Computed values

NiAl (110) surface, bare before adsorption, with 8.7 × 10¹⁴ N atoms/cm² adsorbed, reaction 1/2 N2(g) → N(surface), lateral cell area of 0.92 nm² / rev-vdW-DF2//r2SCAN+rVV10 (remark: r2SCAN+rVV10 missed its lab check; a rebuilt layer, which a real surface needn't reach; r2SCAN+rVV10's magnetism here may be an artefact; this coverage is unstable against its neighbours, or a lower structure was missed) / average reaction energy from zero to this coverage: -0.37 eV / avg. reaction energy, initial coverage 4.3 nm⁻², final coverage as stated: -0.48 eV
hydroxylated m-HfO2(-111) (2.3 terminal and 2.3 bridging OH nm⁻²) after exchange of 3.1 OH nm⁻² for Cl, reaction OH(surface) + 1/2 Cl2(g) → Cl(surface) + 1/2 O2(g) + 1/2 H2(g), lateral cell area of 1.31 nm² / rev-vdW-DF2//r2SCAN+rVV10 (remark: not checked against measurements) / average reaction energy from zero to this coverage: 1.21 eV
AlN (10-10) surface, bare before adsorption, with 8.6 × 10¹⁴ F atoms/cm² adsorbed, reaction HF(g) → F(surface) + 1/2 H2(g), lateral cell area of 0.93 nm² / rev-vdW-DF2//r2SCAN+rVV10 (remark: not checked against measurements; a rebuilt layer, which a real surface needn't reach) / average reaction energy from zero to this coverage: -1.41 eV
F-covered Ir(111) at a coverage of 5.2 F atoms/nm², starting from the clean surface, reaction F(g) → F(surface), lateral cell area of 0.76 nm² / rev-vdW-DF2//r2SCAN+rVV10 (remark: r2SCAN+rVV10 missed its lab check) / average reaction energy from zero to this coverage: -3.61 eV
(0001) face of α-quartz (SiO2), originally adsorbate-free and capped by Si-O-Si bridges, with 0.7 × 10¹⁴ O atoms/cm² each replaced by 2 F, reaction O(surface) + F2(g) → 2 F(surface) + 1/2 O2(g), lateral cell area of 1.44 nm² / RPBE//r2SCAN+rVV10 (remark: not checked against measurements) / average reaction energy from zero to this coverage: -4.82 eV
initially bare Si0.5Ge0.5(100), with buckled dimers (p(2×2)), after adsorbing 16.3 F per nm², reaction HF(g) → F(surface) + 1/2 H2(g), lateral cell area of 1.23 nm² / RPBE//r2SCAN+rVV10 (remark: r2SCAN+rVV10 missed its lab check on metals; a rebuilt layer, which a real surface needn't reach; one random arrangement of the alloy) / average reaction energy from zero to this coverage: -1.19 eV
fluorinated monoclinic ZrO2(001), with 7.5 bridging F per nm², after adsorbing 0.9 HF per nm², reaction HF(g) → HF(surface, split or whole), 1.07 nm² cell / HSE06//r2SCAN+rVV10 (remark: not checked against measurements) / average reaction energy from zero to this coverage: -1.27 eV
F-substituted, OH-terminated amorphous InGaZnO4 (rearranged, 3.4 OH nm⁻² replaced), reaction OH(surface) + HF(g) → F(surface) + H2O(g), lateral cell area of 1.16 nm² / r2SCAN+rVV10 (remark: not checked against measurements; one patch of a glass that a learned potential made) / average reaction energy from zero to this coverage: -0.24 eV / avg. reaction energy, initial coverage 1.7 nm⁻², final coverage as stated: -0.13 eV
fluorinated α-Al2O3 (0001) surface with 15.3 bridging F/nm², after uptake of 1.5 HF/nm², reaction HF(g) → HF(surface, split or whole), lateral cell area of 1.37 nm² / rev-vdW-DF2//r2SCAN+rVV10 (remark: not checked against measurements; a rebuilt layer, which a real surface needn't reach) / average reaction energy from zero to this coverage: -0.50 eV / avg. reaction energy, initial coverage 0.7 nm⁻², final coverage as stated: -0.89 eV
initially bare rutile-phase TiO2(110) with O replaced by Cl (2 Cl per O) at an areal density of 3.5 O nm⁻², reaction O(surface) + Cl2(g) → 2 Cl(surface) + 1/2 O2(g), lateral cell area of 1.15 nm² / RPBE//r2SCAN+rVV10 (remark: not checked against measurements; sensitive to the slab's thickness) / average reaction energy from zero to this coverage: 0.47 eV
(111) surface of cubic bixbyite In2O3, initially clean, after substitution of 2 Cl for each of 5.1 O atoms per nm², reaction O(surface) + Cl2(g) → 2 Cl(surface) + 1/2 O2(g), lateral cell area of 1.78 nm² / rev-vdW-DF2//r2SCAN+rVV10 (remark: not checked against measurements; a rebuilt layer, which a real surface needn't reach) / average reaction energy from zero to this coverage: -1.00 eV
Si(110):H (one H atop each top-layer Si atom) at an added H coverage of 1.6 per nm², reaction H(g) → H(surface), lateral cell area of 1.25 nm² / r2SCAN+rVV10 (remark: this method missed its lab check on metals; a rebuilt layer, which a real surface needn't reach) / average reaction energy from zero to this coverage: -2.13 eV
Cl-covered Al(111) at a coverage of 3.6 Cl atoms/nm², starting from the clean surface, reaction HCl(g) → Cl(surface) + 1/2 H2(g), lateral cell area of 0.83 nm² / rev-vdW-DF2//r2SCAN+rVV10 (remark: r2SCAN+rVV10 missed its lab check; a rebuilt layer, which a real surface needn't reach) / average reaction energy from zero to this coverage: -1.24 eV
β-Si3N4(0001) with 6.0 NH2 and 6.0 NH per nm², after replacing 2.0 NH2 per nm² by Cl, reaction NH2(surface) + HCl(g) → Cl(surface) + NH3(g), 1.50 nm² cell / HSE06//r2SCAN+rVV10 (remark: not checked against measurements) / average reaction energy from zero to this coverage: -0.46 eV / avg. reaction energy, initial coverage 0.7 nm⁻², final coverage as stated: -0.48 eV
Cl-covered Ag(111) at a coverage of 1.2 Cl atoms/nm², starting from the clean surface, reaction Cl(g) → Cl(surface), lateral cell area of 0.86 nm² / rev-vdW-DF2//r2SCAN+rVV10 (remark: r2SCAN+rVV10 missed its lab check) / average reaction energy from zero to this coverage: -3.07 eV
H-covered Ni(111) at a coverage of 14.4 H atoms/nm², starting from the clean surface, reaction 1/2 H2(g) → H(surface), lateral cell area of 0.62 nm² / RPBE//r2SCAN+rVV10 (remark: r2SCAN+rVV10 missed its lab check; its electronic state is in doubt) / average reaction energy from zero to this coverage: -0.33 eV / avg. reaction energy, initial coverage 9.6 nm⁻², final coverage as stated: -0.22 eV
S-covered Cu(111) at a coverage of 1.5 S atoms/nm², starting from the clean surface, reaction 1/2 S2(g) → S(surface), lateral cell area of 0.66 nm² / r2SCAN+rVV10 (remark: this method missed its lab check) / average reaction energy from zero to this coverage: -2.29 eV
initially bare Ge(100), with buckled dimers (p(2×2)), after adsorbing 6.3 HBr per nm², reaction HBr(g) → HBr(surface, split or whole), 1.28 nm² cell / r2SCAN+rVV10 (remark: this method missed its lab check on metals; a rebuilt layer, which a real surface needn't reach) / average reaction energy from zero to this coverage: -1.40 eV / avg. reaction energy, initial coverage 4.7 nm⁻², final coverage as stated: -0.58 eV
initially clean w-ZnO(10-10) after exchanging 6.0 O per nm² for 2 F each, reaction O(surface) + 2 HF(g) → 2 F(surface) + H2O(g), lateral cell area of 1.34 nm² / HSE06//r2SCAN+rVV10 (remark: not checked against measurements) / average reaction energy from zero to this coverage: -1.69 eV / avg. reaction energy, initial coverage 4.5 nm⁻², final coverage as stated: -2.46 eV
Mo(110) with 7.2 Cl atoms per nm² coadsorbed with a pre-existing (2×1) half monolayer of O in three-fold hollow sites, reaction Cl(g) → Cl(surface), lateral cell area of 1.12 nm² / rev-vdW-DF2//r2SCAN+rVV10 (remark: r2SCAN+rVV10 missed its lab check; a rebuilt layer, which a real surface needn't reach) / average reaction energy from zero to this coverage: -3.35 eV
S-covered Ru(0001) at a coverage of 15.9 S atoms/nm², starting from the clean surface, reaction 1/2 S2(g) → S(surface), lateral cell area of 0.76 nm² / RPBE//r2SCAN+rVV10 (remark: r2SCAN+rVV10 missed its lab check; a rebuilt layer, which a real surface needn't reach) / average reaction energy from zero to this coverage: -1.40 eV / avg. reaction energy, initial coverage 11.9 nm⁻², final coverage as stated: -0.35 eV
fluorinated (111) surface of MgO bearing 13.1 bridging F per nm², following replacement of 1.1 O per nm² by 2 F apiece, reaction O(surface) + F2(g) → 2 F(surface) + 1/2 O2(g), lateral cell area of 0.92 nm² / rev-vdW-DF2//r2SCAN+rVV10 (remark: not checked against measurements; a rebuilt layer, which a real surface needn't reach) / average reaction energy from zero to this coverage: -3.24 eV
Br-covered Pt(111) at a coverage of 11.2 Br atoms/nm², starting from the clean surface, reaction HBr(g) → Br(surface) + 1/2 H2(g), lateral cell area of 0.80 nm² / RPBE//r2SCAN+rVV10 (remark: r2SCAN+rVV10 missed its lab check; a rebuilt layer, which a real surface needn't reach; r2SCAN+rVV10's magnetism here may be an artefact) / average reaction energy from zero to this coverage: -0.06 eV
initially bare RuAl(110), after adsorbing 1.0 Cl per nm², reaction Cl(g) → Cl(surface), 1.00 nm² cell / r2SCAN+rVV10 (remark: this method missed its lab check; r2SCAN+rVV10's magnetism here may be an artefact) / average reaction energy from zero to this coverage: -3.79 eV